Task: estimate the one-shot HSE06 on r²SCAN+rVV10 orbitals and geometries result for a vacuum-separated HfO2 (001) slab containing 6 cation layers and constructed from the monoclinic structure (space group P21/c) (2×1 surface cell, unpassivated surfaces, 1 Mg_Hf and 1 V_O per 53 Å² supercell, dopants in the central layers of the slab) (remark: not checked against measurements).
Answer: solution energy (taking up rock-salt MgO and giving off monoclinic HfO2) 1.983 eV per Mg